hybrid DFT (HSE06) predicts that Nb on Zr's site in monoclinic ZrO2 in P21/c (charge -1, spin 1, about C1 symmetry, nucleus: Zr with 7 O at 2.07 to 2.26 Å, 3.43 Å from the atom with the most spin) (remark: not checked against measurements) has a quadrupolar coupling constant of ⁹¹Zr of -20.3 MHz and an EFG asymmetry (Vxx − Vyy)/Vzz of 0.40.
DD-PBE0 on HSE06 geometries predicts that the Sr-H pair (Sr_Hf–H_i) in hafnium zirconate (HfZrO4) in Pc (polar orthorhombic phase, Hf and Zr in alternate (001) planes, charge 0, spin 1/2, about C1 symmetry, nucleus: Zr with 7 O at 2.02 to 2.29 Å, 4.02 Å from the atom with the most spin) (remark: this charge is never the stable one) has a quadrupolar coupling constant of ⁹¹Zr of 25.0 MHz and a net unpaired spin inside the atomic Voronoi polyhedron of 0.009 electrons.